First-principles data

IGZO [P2/m, monoclinic], P_O, ordered cations, at the O site with nearest neighbours 3 In + 1 Zn (d_avg = 2.12 Å), spin moment 1 μB in the +4 charge state and 0 μB in the +3 charge state by DD-r²SCAN + one-dimensional multiphonon theory with HSE06 coupling (remark: it has rearranged away from the named sites; one charge is never the lowest (negative U); an unsure charge correction; one vibration describes it poorly; from an extrapolated curve; near or past the s-wave limit, so it only shows fast capture; such values missed their lab check badly, and real capture can be far faster) -> electron capture cross section by direct multiphonon emission at 300 K for the defect in charge state +4 5.3e-13 cm²
diamond-cubic germanium, N_Ge–Sn_Ge pair, at the measured lattice, charge -1, atom: Sn with 1 N at 2.14 Å and 3 Ge at 2.66 Å, part of the defect by HSE06 ΔSCF on r²SCAN geometries (remark: such values missed their lab check, which had only other elements; one k-point can split like atoms by about 0.3 eV) -> ΔEB(Sn 3d) relative to Sn_Ge (q = 0) 0.18 eV
Sb–Te pair (neutral atoms, isolated), lowest-lying state found, measured from the free-atom dissociation limit by scalar-relativistic r²SCAN (remark: not checked against measurements) -> interatomic potential at 0.35 Å 9642.7 eV, interatomic potential at 0.4 Å 6753.9 eV, interatomic potential at 0.45 Å 4898.7 eV, interatomic potential at 0.5 Å 3629.4 eV, interatomic potential at 0.6 Å 2051.4 eV, interatomic potential at 0.7 Å 1208.1 eV
V–Y pair (neutral atoms, isolated), lowest state identified, atoms colliding head-on, vs. initial relative kinetic energy by scalar-relativistic Hartree-Fock (remark: not checked against measurements) -> distance of closest approach at 3 eV 2.037 Å, distance of closest approach at 10 eV 1.643 Å, distance of closest approach at 30 eV 1.343 Å, distance of closest approach at 100 eV 1.049 Å, distance of closest approach at 300 eV 0.811 Å, distance of closest approach at 1000 eV 0.575 Å
gas-phase dissociative electron attachment e⁻ + SbEtCl2 → SbCl2 + C2H5⁻ by r²SCAN-D4//ωB97X-D3(BJ) (remark: not checked against measurements) -> thermodynamic threshold (T = 0 K) 2.60 eV
bare Ru(0001) slab, reaction CCTBA → C12H9Co2O6* + H* (by C-H scission; CCTBA = dicobalt hexacarbonyl tert-butylacetylene), cell footprint 1.01 nm² by r²SCAN+rVV10 (remark: this method missed its lab check on barriers) -> saddle-point energy relative to the isolated reactants -7.03 eV
an intermediate of the gas-phase reaction SiCl(CH3)3 + Si(NH2)(OSiH3)3 → Si(CH3)3(NHSi(OSiH3)3) + HCl, singlet, whose only reacting bonds are the old H-N and the new Si-N; second reactant: a molecular model of an amino group on oxide; surface modeled: silicon oxynitride by ωB97M-V//ωB97X-D3(BJ) (remark: not checked against measurements) -> enthalpy at 298 K with respect to the infinitely separated reactants 17.2 kJ mol⁻¹
AlMe2Cl adsorbed on fluorinated wurtzite ZnO(10-10), with 11.9 F per nm², coverage 0.75 per nm², intact by ωB97M-V//r²SCAN+rVV10 (remark: not checked against measurements; the surface is metastable, as it has a lower form; at best metastable, as a reacted form is lower in r2SCAN+rVV10; a bond of the surface opens) -> Ead with ½ E([AlMe2Cl]2) as the gas-phase reference -1.30 eV
C on Cl's site in free-standing monolayer ZrNCl (β) by r²SCAN+rVV10 (remark: such values missed their lab check) -> double donor level (+/2+) above Ev 0.19 eV, double donor level (+/2+) below Ec 2.00 eV, vacuum-referenced (+2/+1) charge transition level -6.75 eV, donor level (0/+) above Ev 1.48 eV, donor level (0/+) below Ec 0.71 eV, vacuum-referenced (+1/0) charge transition level -5.46 eV
hexagonal La2O3 [P-3m1], Co migration by the interstitial mechanism, path: the lowest for long-range travel within one plane, charge 0 by r2SCAN (remark: not checked against measurements) -> migration energy ΔEm 0.61 eV
ion-pair production in the gas phase (e + TiClI → TiI⁺ + Cl⁻ + e) by r²SCAN-D4//ωB97X-D3(BJ) (remark: not checked against measurements) -> thermodynamic threshold (T = 0 K) 8.30 eV
porous OSG (SiCOH) with CH3/Si = 2/3 (Si27C18O45H54 cell), reaction Si-O + HBr → Si-Br + H-O of one molecule with one Si-O bond, attack on Si bonded to 3 O and 1 C, cleaving one typical 1.62 Å bond to O that bridges 2 Si at 141° by r²SCAN+rVV10 (remark: this method missed its lab check on reaction energies; the glass is a bond-switching model) -> free energy change of the reaction at 25 °C with every gaseous species at 1 bar 0.93 eV, free energy change of the reaction at 400 °C with every gaseous species at 1 bar 1.47 eV, free energy change of the reaction at 900 °C with every gaseous species at 1 bar 2.15 eV